First-principles data

1. CsCaAt3 (P63/mmc), Ba substituting for Cs, 1 in 6: r²SCAN unit cell dimension a 8.673 Å, lattice parameter c 7.756 Å, atomic volume change ΔΩ/Ω_0 -0.293 %